Calculated properties

r²SCAN predicts that HfZr₂TiN₄ (space group Cmmm, #65) has a density of states within about 0.4 eV of the Fermi level of 0.377 states/eV per atom.
GGA-PBE predicts that I substituting for Te (3-fold site) in Ni5Te8 (space group P-3m1) (12.5% I) has a density of states within about 0.4 eV of the Fermi level of 0.629 states/eV per atom.
revTPSS gives Sc substituting for Zr in ZrW2 (space group Fd-3m) (12.5% Sc) a density of states within about 0.4 eV of the Fermi level of 0.537 states/eV per atom.
GGA-PBE predicts that TiZnGa₂ (space group P4/mmm, #123) has a density of states within about 0.4 eV of the Fermi level of 0.336 states/eV per atom.
GGA-PBEsol gives the neutral Ti_P defect in RbTiPBr₂ (space group P-6m2, #187) (35-atom cell) a density of states within about 0.4 eV of the Fermi level of 0.433 states/eV per atom.
LDA predicts that Li substituting for Co in CoNiGe2 (space group Pmc21) (25% Li) has a density of states within about 0.4 eV of the Fermi level of 0.363 states/eV per atom.
GGA-PBEsol predicts that the neutral Mo_Ti defect in TiMo₃N₄ (space group P6₃/mmc, #194) (32-atom cell) has a density of states within about 0.4 eV of the Fermi level of 0.453 states/eV per atom.
GGA-PBEsol predicts that Hf2Ti4C3N3 (space group Cm) has a density of states within about 0.4 eV of the Fermi level of 0.292 states/eV per atom.
LDA gives NaCl-type HfC a density of states within about 0.4 eV of the Fermi level of 0.143 states/eV per atom.
GGA-PBE predicts that Li₂₁Al₂Ga₁₂ (space group R-3, #148) (far pair) has a density of states within about 0.4 eV of the Fermi level of 0.183 states/eV per atom.
GGA-PBEsol predicts that Ag₂CuAl₉ (space group P4/mmm, #123) has a density of states within about 0.4 eV of the Fermi level of 0.365 states/eV per atom.
r²SCAN gives CuCr₂S₄ (space group I4₁/amd, #141) a density of states within about 0.4 eV of the Fermi level of 0.334 states/eV per atom, a spin polarisation near the Fermi level of 71.38 % and a largest spin moment on one atom of 2.603 μB.
LDA (VWN) predicts that the Hf_Ti defect (next to 4 Li and 8 Ti) in Ti₂AgLi (space group P4mm, #99) (25% Hf) has a density of states within about 0.4 eV of the Fermi level of 0.634 states/eV per atom.
r²SCAN gives W substituting for Ti in TiCo2Be (space group Fm-3m) (25% W) (remark: doubtful) a density of states within about 0.4 eV of the Fermi level of 0.492 states/eV per atom.
optB88-vdW gives Pd₂Ni₂SiGe₃ (space group Pm, #6) a density of states within about 0.4 eV of the Fermi level of 0.339 states/eV per atom.
PBE+D3(BJ) gives AgSe (space group F-43m) a density of states within about 0.4 eV of the Fermi level of 0.827 states/eV per atom.
GGA-PBEsol gives the Mo_W defect in C11b WSi₂ (1 in 9) a density of states within about 0.4 eV of the Fermi level of 0.128 states/eV per atom.
GGA-PBEsol predicts that the Nb_Re defect in ReO₃ (space group P6₃22, #182) (under +1.5% of biaxial strain in the (0001) plane, 8.33% Nb) has a density of states within about 0.4 eV of the Fermi level of 0.252 states/eV per atom.
GGA-PBEsol predicts that the Cd_Ag defect (site 2 of 2) in 4H-Ag (space group P6₃/mmc, #194) (1 in 36) (remark: doubtful) has a density of states within about 0.4 eV of the Fermi level of 0.252 states/eV per atom.
GGA-PBEsol gives the As_Pb defect in TaPbS₂ (space group P6₃/mmc, #194) (1 in 8) (remark: doubtful) a density of states within about 0.4 eV of the Fermi level of 0.329 states/eV per atom.
vdW-DF-cx predicts that MgAuF₃ (space group Pm-3m, #221) has a density of states within about 0.4 eV of the Fermi level of 0.960 states/eV per atom.
r²SCAN gives a neutral Mo vacancy (site 1 of 2) in RuMo3Si8 (space group Cmmm) (24-atom cell) a density of states within about 0.4 eV of the Fermi level of 0.338 states/eV per atom.
r²SCAN predicts that the Pb_Ta defect in Ta₂VC₃ (space group C2/m, #12) (1 in 10) has a density of states within about 0.4 eV of the Fermi level of 0.368 states/eV per atom.
GGA-PBE predicts that AlB₄Sb₅ (space group Cm, #8) has a density of states within about 0.4 eV of the Fermi level of 0.110 states/eV per atom.